Simulation summary

The (10-10) surface of Cr2GeC MAX phase (space group P63/mmc) (ending in Ge (out of Cr2Ge) over 2 Cr (out of Cr2Ge) and 2 C) was studied in r2SCAN meta-GGA, where its Cr magnetic moment (topmost sites, within atomic spheres) equals 2.37 μ_B.

Within r2SCAN meta-GGA, Li on the Ga site adjacent to C on the N site in α-gallium mononitride (remark: C_N–Li_Ga(+5) can rearrange into a lower defect; C_N–Li_Ga(+5) may not be converged; C_N–Li_Ga(+3) can rearrange into a lower defect; C_N–Li_Ga can rearrange into a lower defect) is found to have an ε(+5/+3) − E$_v$ of -0.50 eV.

Within r2SCAN with HSE06 band edges, a Se self-interstitial in orthorhombic Sc$_2$SeS$_2$ (space group #71) (at the defect's most favorable μ limit) (remark: further charges may be stable) is found to have a defect formation energy ΔH$_D$,q (q = +4, E$_F$ = E$_V$) of 0.12 eV, a defect formation energy ΔH$_D$,q (q = +3, E$_F$ = E$_V$) of 0.18 eV, a defect formation energy ΔH$_D$,q (q = +2, E$_F$ = E$_V$) of 0.47 eV, a defect formation energy ΔH$_D$,q (q = +1, E$_F$ = E$_V$) of 0.74 eV, a defect formation energy ΔH$_D$,q (q = 0, E$_F$ = E$_V$) of 0.85 eV and a defect formation energy ΔH$_D$,q (q = -1, E$_F$ = E$_V$) of 2.77 eV.

Within r2SCAN meta-GGA, the (111) face of monoclinic CdAl$_4$O$_7$ (space group #15) (outermost layer O, subsurface Cd, Al and O) is found to have a specific surface energy of 1.33 J/m^2.

Within HSE06 hybrid DFT, the (010) surface of Bi2OS2 (space group Cmc21) (ending in S over Bi, from the bulk band edges) is found to have a conduction band minimum below the vacuum level of 3.07 eV.

The (100) face of orthorhombic InP$_4$N$_7$ (space group #31) (outermost layer P, subsurface N, from the bulk band edges) was studied in HSE06 hybrid DFT, where its IP equals 6.83 eV.

A F interstitial defect adjacent to Be on the Si site in 4H-carborundum was studied in HSE06 hybrid DFT (remark: Be_Si–F_i can rearrange into a lower defect), where its ε(0/−1) − E$_v$ equals 1.00 eV, its E$_c$ − ε(0/−1) equals 2.14 eV, its ε(−1/−3) − E$_v$ equals 2.82 eV and its E$_c$ − ε(−1/−3) equals 0.32 eV.

Within HSE06 hybrid DFT, the (110) face of monoclinic RbCrI$_3$ (space group #15) (outermost layer RbI, subsurface Rb, from the bulk band edges) is found to have a conduction band minimum below the vacuum level of 2.90 eV.

F on the O site adjacent to C on the O site in monoclinic gallium sesquioxide was studied in HSE06 hybrid DFT (remark: C_O–F_O(+5) may not be converged), where its total spin moment for q = +5 equals 0 μ_B.

The (100) face of CuAu-ordered In$_{0.5}$Al$_{0.5}$As (space group #115) (outermost layer AlAs, subsurface InAs, from the bulk band edges) was studied in HSE06 hybrid DFT, where its IP equals 5.50 eV.

The (0001) surface of MnRhAs (space group P-62m) (ending in Rh3As2 over Mn3As and, on the other side, ending in Mn3As over Rh3As2) was studied in r2SCAN meta-GGA, where its surface energy averaged over both terminations equals 1.32 J/m^2 and its directionally averaged mean tensile surface stress f equals 1.1 N/m.

The (111) surface of SrZrF6 (space group Cmme) (ending in F over F and ZrF, from the bulk band edges) was studied in HSE06 hybrid DFT, where its IP equals 10.57 eV.

monoclinic PdGeO$_4$ (space group #12) was studied in r2SCAN+rVV10, where its E$_{exfol}$ equals 23.0 meV Å⁻², its E$_{exf}$ equals 58 meV/atom, its depth of the monolayer valence band maximum below the vacuum level equals 8.43 eV and its electron affinity of the monolayer equals 6.57 eV.

Within r2SCAN meta-GGA, the (10$\bar{1}$1) face of rhombohedral NaTmS$_2$ (space group #166) (outermost layer half a plane of Na, subsurface S) is found to have a specific surface energy of 0.79 J/m^2.

Within r2SCAN+rVV10 with HSE06 band edges, Eu on the Ag site in tetragonal Ag$_2$InGaTe$_4$ (space group #82) (Wyckoff position 2c at (0, 0.5, 0.25), growth conditions giving the defect its lowest formation energy) (remark: further charges may be stable) is found to have a defect formation energy ΔH$_D$,q (q = +2, E$_F$ = E$_V$) of 1.11 eV and a defect formation energy ΔH$_D$,q (q = +1, E$_F$ = E$_V$) of 0.80 eV.

Ni on Ta's site in Ta2Ni3S8 (space group Pbam) was studied in r2SCAN with HSE06 band edges, where its zero-phonon line (ZPL) for electron capture at q = +1 equals 0.80 eV, its Franck-Condon shift d$_{FC}$ for capture of an electron by a center of charge +1 equals 0.39 eV, its mean phonon energy ħω for electron capture at q = +1 equals 7 meV, its lower bound on the Huang–Rhys factor S for electron capture in charge state +1 equals 53.1, its classical barrier for nonradiative electron capture in the +1 charge state equals 0.11 eV and its PL peak position for radiative electron capture by the +1 charge state equals 0.41 eV.